Compound  Symmetry  System  Method  Remark  Result
zinc-blende aluminum arsenide  F-43m, cubic  C-for-As substitution adjacent to a H interstitial, charge 0, C3v symmetry, local vibrational mode: the 3rd highest of 9, a bend or wag of H across its bond to C, 2-fold degenerate  DFT-r2SCAN  -  deuterium isotopic shift Δν in the harmonic approximation (D substituted for the defect H) -115.2 1/cm; ν(H)/ν(D) (harmonic, H → D at the defect) 1.257; harmonic vibrational frequency shift on substituting ¹³C for the defect's ¹²C -5.3 1/cm
Hf-site-substituted SrHfO3 in the perovskite structure (1 C per 8 f.u.)  -  stress-relaxed, space-group P1, pseudocubic cell edges a ≤ b ≤ c  DFT-PBEsol  the same calculation in PBEsol on the r2SCAN+rVV10 structure missed its lab check  ε_∞ along a 4.18; ε^∞_bb 4.19; optical permittivity ε_∞ along c 4.23
tetragonal SrTiO3  I4/mcm  Co on Ti's site, charge -1, spin 2, about C1 symmetry, nucleus: Ti with 6 O at 1.88 to 2.05 Å, 3.89 Å from the atom with the most spin  DFT-HSE06  not checked against measurements; the ground state is unsure; some of the distortion may be the host's own  e²qQ/h of ⁴⁷Ti 4.54 MHz; asymmetry parameter η 0.79
Cu (copper)  Fm-3m, cubic  I atom adsorption on the (111) surface, unreconstructed vicinal (557), A-type steps, 12.4 Å terraces, one I per 7.6 Å of step, I in an fcc site at the step, bound to 1 edge and 2 terrace Cu atoms  r2SCAN+rVV10 on rescaled PBEsol geometries  not checked against measurements  E − E(most stable terrace site) -0.09 eV
non-polar Pbcn phase of Hf0.5Zr0.5O2 with 6.25% of the cations replaced by Sn  -  coherent with the (001) plane of the polar phase at 0% biaxial strain, in its own most stable orientation, one SQS supercell (Hf15Zr15Sn2O64)  r2SCAN+rVV10  -  CN_eff(O) 2.9; average bond distance of O to its bonded neighbors 2.098 Å
Al3 Ni2  P-3m1, trigonal  Cd diffusion by exchange with a vacancy, substitutional on the Al site, paired with V_Al  RPBE on r2SCAN geometries  not checked against measurements; the host rearranges differently round the pair and the lone vacancy; in the lowest pair an atom of Ni has filled the Al vacancy and left its own site empty  solute–vacancy binding energy (positive = attractive) 0.34 eV
MgO (magnesium oxide)  Fm-3m, cubic  Sc-for-Mg substitution, charge 0, spin 1/2, about D4h symmetry, nucleus: O with 5 Mg at 2.08 to 2.13 Å and 1 Sc at 2.14 Å, 2.14 Å from the atom with the most spin, mean of 2 alike  DFT-HSE06  -  smallest-magnitude principal value of the ¹⁷O hyperfine tensor 0.64 MHz; principal component of A(¹⁷O) with the second-largest magnitude 2.15 MHz; principal component of A(¹⁷O) with the largest absolute value 2.15 MHz; core spin-polarisation contribution to A_iso(¹⁷O) -0.92 MHz
aqueous conversion of [Sr(SO4)(OH)(H2O)5]⁻ (dodecahedral, singlet, ligand bound by 2 sulfuryl O) to [Sr(SO4)(OH)(H2O)5]⁻ (square antiprismatic, singlet, ligand bound by 2 sulfuryl O)  -  ligand, in any protonation state: sulfate  ωB97M-V/SMD//B3LYP-D4 with 12 explicit outer waters and a learned potential's vibrations  not checked against measurements; unsure by about 10 kJ/mol  standard free energy change ΔG° at 25 °C 3.0 kJ/mol